Calculated properties

Within TASK, near-interface N_O in an a-HfO2/a-InGaZn4O7 stack (2.7 angstroms inside the InGaZn4O7 (amorphous) from interface 1) (remark: one site in one model; includes a wider rearrangement of the stack; the same calculation in HSE06 missed its lab check) is found to have a transition level above valence band of amorphous InGaZn4O7 (+3/+2) of 1.01 eV. a Zn vacancy near the amorphous Al2O3/amorphous InGaZn4O7 interface (2.4 angstroms inside the InGaZn4O7 (amorphous) from interface 1) was studied in HISS (remark: one site in one model; includes a wider rearrangement of the stack; the same calculation in HSE06 missed its lab check), where its transition level above valence band of amorphous InGaZn4O7 (0/-2) equals 1.05 eV.